Hg2MgS3 in Cmc2_1 by GGA-PBEsol => reciprocal of the direction-averaged inverse hole effective mass 0.300 m_0, isotropic shear modulus μ (Hill approximation) 16.13 GPa, Young's modulus (Voigt–Reuss–Hill average) 44.33 GPa, Poisson's ratio (Voigt–Reuss–Hill average) 0.374, speed of sound (longitudinal, polycrystalline) 3.676 km/s
MgPbSSe in P-4m2 by MGGAC => reciprocal of the direction-averaged inverse hole effective mass 0.563 m_0